DFT results

When a single sulfur atom on a suspended graphene membrane with one six-membered ring removed and the 6 pore-rim atoms replaced by oxygen is calculated with r2SCAN+rVV10 (remark: r2SCAN+rVV10 missed the one such barrier measured), the transition-state energy for passing through, relative to an adatom on the pristine sheet is 0.55 eV. We ran rev-vdW-DF2 on r2SCAN+rVV10 geometries on Hf/1T-SnS2 monolayer with one upper-face S monovacancy (one Hf atom, no substrate) (remark: the same calculation in r2SCAN+rVV10 missed its lab check; a lower state that displaces an atom of the sheet isn't counted) and found that its energy relative to an adatom on the pristine sheet at its deepest site is -2.17 eV.